Calculated properties

Within RPBE//rev-vdW-DF2, C2H2 adsorbed on Rh(111) precovered with 23.8 B per nm² (1.01 nm² cell) (remark: the same calculation in rev-vdW-DF2 missed its lab check on clean surfaces; the surface itself rearranges; the layer rearranges into a lower form than its reference; the layer has a lower arrangement that the search missed) is found to have an energy of adsorption (negative = exothermic) of -2.87 eV and a change in adsorbate binding energy from the clean surface (positive = weakened, negative = strengthened) of -0.78 eV.

Within rev-vdW-DF2, SiMe3Cl adsorbed on TiN(111), with a full layer of O in the places of the next N (coverage 1.08 per nm², intact) (remark: not checked against measurements; an idealized termination) is found to have an adsorption energy, defined as E(adsorbate/surface) − E(surface) − E(free adsorbate) of -0.35 eV.

Within ωB97M-V//r²SCAN+rVV10, W(NtBu)2(NMe2)2 adsorbed on hydroxylated monoclinic HfO2(-111), with 2.3 terminal OH and 2.3 bridging OH per nm² (coverage 0.57 per nm², intact) (remark: not checked against measurements; at best metastable, as a reacted form is lower in r2SCAN+rVV10) is found to have an adsorption energy, defined as E(adsorbate/surface) − E(surface) − E(free adsorbate) of -2.34 eV.

Within rev-vdW-DF2//r²SCAN+rVV10, atomic chlorine on fluorine-terminated silicon (100) (2×1) with one fluorine per dimer atom (0.85 adsorbates per nm²) (remark: not checked against measurements; a bond of the surface opens) is found to have an adsorption energy, defined as E(adsorbate/surface) − E(surface) − E(free adsorbate) of -2.43 eV and an adsorption energy referenced to half a gas-phase Cl₂ molecule of -1.02 eV.

Within rev-vdW-DF2, CH3F adsorbed on Al-terminated RuAl(100) (remark: this method missed its lab check) is found to have an energy of adsorption (negative = exothermic) of -0.30 eV and a formation energy taking CH₄(g), HF(g) and H₂(g) as reference states of 0.81 eV.

Within r²SCAN+rVV10//rev-vdW-DF2, Al(EtCp) adsorbed on Al/Ni-terminated NiAl(110) (remark: the same calculation in rev-vdW-DF2 missed its lab check) is found to have an energy of adsorption (negative = exothermic) of -3.07 eV and an E_f [reference phases: Al(s), CH₄(g), H₂(g)] of 5.98 eV.

pyrrole adsorbed on bare α-MoO3(010) (coverage 0.77 per nm², intact) was studied in r²SCAN+rVV10 (remark: the gap nearly closes, so it's sensitive to the cell and method), where its adsorption energy, defined as E(adsorbate/surface) − E(surface) − E(free adsorbate) equals -0.50 eV.

Within r²SCAN+rVV10//rev-vdW-DF2, H₂ on Ru(0001) at an initial Cp coverage of 1.3 nm⁻² (supercell area of 1.59 nm²) (remark: the same calculation in rev-vdW-DF2 missed its lab check on clean surfaces) is found to have an energy of adsorption (negative = exothermic) of -0.65 eV.

Within RPA@PBEsol//r²SCAN+rVV10, AlCl₃ on an isolated monolayer of MoS₂ (molecular adsorption, coverage 0.72 nm⁻²) (remark: not checked against measurements; counts from the monomer, though the vapour can be largely dimers) is found to have an adsorption energy, defined as E(adsorbate/surface) − E(surface) − E(free adsorbate) of -0.59 eV.

CH₃C(CH₂)CH₃ on the Al-terminated (110) surface of Al₃Ti was studied in RPBE//rev-vdW-DF2 (remark: the same calculation in rev-vdW-DF2 missed its lab check), where its energy of adsorption (negative = exothermic) equals 0.11 eV and its formation energy referenced to gas-phase CH₄ and H₂ equals 3.79 eV.

Within rev-vdW-DF2//r²SCAN+rVV10, AlMe3 adsorbed on α-quartz SiO2(0001) with 9.7 F per nm² (coverage 0.70 per nm², intact) (remark: not checked against measurements; counts from the monomer, though the vapour can be largely dimers; at best metastable, as a reacted form is lower in r2SCAN+rVV10) is found to have an adsorption energy, defined as E(adsorbate/surface) − E(surface) − E(free adsorbate) of -0.36 eV.

CH3I adsorbed on Ru/Si-terminated CsCl-type RuSi(110) was studied in RPBE//rev-vdW-DF2 (remark: the same calculation in rev-vdW-DF2 missed its lab check), where its energy of adsorption (negative = exothermic) equals -0.15 eV and its formation energy taking CH₄(g), HI(g) and H₂(g) as reference states equals 0.59 eV.

Within HSE06-D3//r²SCAN+rVV10, CoCp(CO)2 adsorbed on bare anatase TiO2(101) (molecular adsorption, coverage 0.86 nm⁻²) (remark: not checked against measurements) is found to have an adsorption energy, defined as E(adsorbate/surface) − E(surface) − E(free adsorbate) of -1.06 eV.

Within vdW-DF2, Cr(CO)₆ on O-precovered Ir(111) (quarter monolayer, fcc hollows, 2×2 periodicity) (molecular adsorption, coverage 0.98 nm⁻²) (remark: not checked against measurements; at best metastable, as a reacted form is lower in r2SCAN+rVV10) is found to have an adsorption energy, defined as E(adsorbate/surface) − E(surface) − E(free adsorbate) of -0.51 eV.

Within optB88-vdW//rev-vdW-DF2, CH₃NH₂ on the (111) surface of nickel (remark: the same calculation in rev-vdW-DF2 missed its lab check) is found to have an energy of adsorption (negative = exothermic) of -1.18 eV and a formation energy taking CH₄(g), NH₃(g) and H₂(g) as reference states of -0.16 eV.

CH₂CCH₂ on the (0001) surface of cobalt was studied in rev-vdW-DF2 (remark: this method missed its lab check; the program warned about an electronic state), where its energy of adsorption (negative = exothermic) equals -1.80 eV and its formation energy referenced to gas-phase CH₄ and H₂ equals 2.90 eV.